orthorhombic Na₂O₆Si₂Zn in #43, [010] axis strained by +2.25%, remaining dimensions unchanged by GGA-PBE (remark: doubtful: the differences between the cells may be largely numerical noise or rounding) → me* 0.47 m0